First-principles data

PBE+D3 gives a (111)-oriented surface of cuprite (Cu2O) (7.3 Å thick layer) (remark: doubtful: it includes the strain energy of another functional's geometry) a surface energy of 1.10 J/m².
PBE gives the NbMo (110) surface (space group No. 221) (6.8 Å thick layer) a density of electronic states g(E) within roughly 0.2 eV on either side of the Fermi level of 1.179 states/eV per atom.